First-principles data

## β-Si3N4(0001) with 6.0 Si-H and 6.0 NH per nm², reaction Si-H* + MoCl5 → Si-MoCl4* + HCl, 1.50 nm² cell, gas at 10 Pa
transition-state theory on rev-vdW-DF2//r2SCAN+rVV10 results
remark: this method missed its lab check on sticking probabilities; an approximate top, which may be no true saddle; includes a rearrangement of the surface; the adsorbed molecule has a nearly broken bond
log10[k(250 °C)/s⁻¹] for the adsorbed precursor state reacting: 4.8

## bare Ru(0001), reaction Ru(tmm)(CO)3 → Ru(tmm)(CO)2* + CO* (Ru(tmm)(CO)3 = tricarbonyl(trimethylenemethane)ruthenium) at a full inhibitor layer of butanoic acid (bound by nPrCOOH → C4H7O2* + ½ H2; 6.3 per nm²), 1.57 nm² cell, gas at 10 Pa
transition-state theory on optB88-vdW//r2SCAN+rVV10 results
remark: not checked against measurements; a surface atom is drawn up, over an unknown barrier; from a constrained structure, not a true saddle; the final products' energy is unknown; the inhibitors move aside, over an unknown barrier; the top may be a constrained point on the way into the layer; with estimated vibrations
log10 of the net turnover frequency in s⁻¹ at 150 °C, neglecting competing reactions: -75.4
log10 of the net turnover frequency in s⁻¹ at 250 °C, neglecting competing reactions: -61.2
log10 of the net turnover frequency in s⁻¹ at 350 °C, neglecting competing reactions: -51.6

## bare W(110) slab, (diisopropylamino)silane adsorbed on a full inhibitor layer of aniline (bound by aniline → C6H6N* + ½ H2; 2.7 per nm²), less one molecule per cell,, 1.48 nm² cell, gas at 10 Pa
transition-state theory on rev-vdW-DF2//r2SCAN+rVV10 results
remark: not checked against measurements; with estimated vibrations
log10 θ_mol,eq (fractional, non-reactive) at 250 °C: 0.0

## bare Mo(110) slab, reaction C12H28NSi* → CH2* + C11H26NSi* at a full inhibitor layer of (dimethylamino)dimethyl(octyl)silane (bound by SiMe2(nOct)(NMe2) → SiC12H28N* + ½ H2; 2.6 per nm²), 1.54 nm² cell
RPBE//r2SCAN+rVV10 results
remark: r2SCAN+rVV10 missed its lab check on layers' densities and losses; the products may lie far above their lowest places
reaction energy with products adsorbed: 0.52 eV